Computed values

## CaAuIn in P-62m
DFT-r2SCAN results
net moment: 0.00 μB/atom

## cubic NiSr2PoO6 in Fm-3m
DFT-HSE06 results
net moment: 0.20 μB/atom

## Li2MnN2 in I-42d
DFT-r2SCAN results
net moment: 0.00 μB/atom

## orthorhombic AlAgTe2 in Pna21
DFT-r2SCAN results
net moment: 0.00 μB/atom

## Cs2PtAs2 in Pnma
DFT-r2SCAN results
net moment: 0.00 μB/atom

## hexagonal InMnI3 in P-6c2
r²SCAN+U+rVV10 results
net moment: 0.00 μB/atom

## Ta2Ni3 in P4/mmm
DFT-r2SCAN results
net moment: 0.00 μB/atom

## tetragonal HgRhLi in I4mm
DFT-r2SCAN results
net moment: 0.00 μB/atom

## Tl2BeSnTe4 in I-42m
DFT-HSE06 results
net moment: 0.00 μB/atom

## orthorhombic CdPbO2F2 in Fdd2
DFT-r2SCAN results
net moment: 0.00 μB/atom

## orthorhombic MoTl2Se4 in Pnma
r²SCAN+rVV10 results
net moment: 0.00 μB/atom

## monoclinic NbCoSe2 in P21/c
r²SCAN+rVV10 results
net moment: 0.00 μB/atom

## monoclinic AlKTe2 in P21/c
r²SCAN+rVV10 results
net moment: 0.00 μB/atom

## cubic AuPdCa2 in Fm-3m
DFT-r2SCAN results
net moment: 0.00 μB/atom

## orthorhombic Nb3KO4N2 in Amm2
r²SCAN+rVV10 results
net moment: 0.20 μB/atom

## cubic Sc4O in Pm-3m
DFT-PBE results
net moment: 0.32 μB/atom